Calculated properties

1. strontium hafnium oxide (Sr3Hf2O7) in #63: r2SCAN meta-GGA ΔEf -3.53 eV per atom
2. Cd3In2S6 in R3: r2SCAN+rVV10 ΔEf -0.75 eV per atom
3. Ca-Sm-Al compound CaSmAl4 in #216: r2SCAN meta-GGA ΔEf -0.46 eV per atom
4. niobium tungsten boride (NbWB) in #63: DFT (PBEsol) ΔEf -0.55 eV per atom
5. yttrium tantalum oxide (Y11Ta5O28) in #12: r2SCAN meta-GGA ΔEf -3.62 eV per atom
6. Cu4Zn3Ga2 in P4/mmm: r2SCAN meta-GGA ΔEf -0.10 eV per atom
7. K2ZnGeTe4 in I-42m: r2SCAN meta-GGA ΔEf -0.72 eV per atom
8. hafnium titanium carbide (Hf2Ti2C3) in #12: r2SCAN meta-GGA ΔEf -0.97 eV per atom
9. Sr2AuGe3 in C2/m: r2SCAN meta-GGA ΔEf -0.72 eV per atom
10. Ti-Au compound Ti3Au4 in #139: r2SCAN meta-GGA ΔEf -0.47 eV per atom
11. calcium bismuth manganese oxide (Ca3BiMn4O12) in #6: r2SCAN meta-GGA ΔEf -2.39 eV per atom
12. L21 InPd2Sc: r2SCAN meta-GGA ΔEf -0.88 eV per atom
13. dimagnesium titanate (Mg2TiO4) in #91: r2SCAN meta-GGA ΔEf -3.16 eV per atom; vs measured: Mg2TiO4 (Fd-3m): formation enthalpy -2164 kJ/mol (298 K)
14. Ge2HgMgP4 in #82: r2SCANh ΔEf -0.22 eV per atom
15. rubidium silver zirconium sulfide (RbAgZrS3) in #63: r2SCAN+rVV10 ΔEf -1.36 eV per atom
16. disilver sulfide (Ag2S) in #63: r2SCAN meta-GGA ΔEf -0.12 eV per atom; vs measured: Ag2S (β, acanthite, P21/c): formation enthalpy -7.6 kcal/mol, or -0.11 eV/atom